* the reaction CH3C(C)NH2* → CH3C(C)NH* + H* on Rh(111): harmonic transition-state theory on optB88-vdW//rev-vdW-DF2 (remark: the same calculation in rev-vdW-DF2 missed its lab check on barriers) log10 k_fwd (s⁻¹) at 200 °C 4.3, log10 k_fwd (s⁻¹) at 300 °C 6.0, log10 k_fwd (s⁻¹) at 400 °C 7.2, log10 of the reverse reaction rate per site in s⁻¹ at unit coverages and 300 °C 5.5